DD-PBE0 on HSE06 geometries predicts that Sc on Zr's site next to Ti on Zr's site in monoclinic ZrO2 (P21/c) (charge 0, spin 1/2, about C1 symmetry, nucleus: Zr with 7 O at 2.04 to 2.26 Å, 2.18 Å from the atom with the most spin) (remark: a lower, rearranged state exists; the isotropic part is numerically unsure by about 3 MHz; the isotropic part lacks core polarization) has an isotropic ⁹¹Zr HFCC of 10.0 MHz.